Within PBE0-1/3, MgGeAs2 in I-42d is found to have a theoretical band gap of 2.6 eV.
monoclinic C3 Ge6 Si5 in #8 (uniaxial strain ∥ [001]: +1%) was studied in GFN1-xTB (tight binding), where its theoretical band gap equals 0.0 eV.
Within r2SCAN meta-GGA, monoclinic B8 Hf1 Nb4 Ta1 in #12 (+1.5% (001) biaxial strain) is found to have a DOS within ~0.4 eV of E_F of 0.246 states/eV per atom, a strain energy E_s of 9.586 meV/atom and an average in-plane stress (tensile positive) of 9.493 GPa.
rhombohedral Mg2 O6 Ti1 Zr1 in #146 ((11-20) in-plane biaxial strain of +2.4%, no out-of-plane cell relaxation) was studied in HSE06 hybrid DFT, where its theoretical band gap equals 5.0 eV.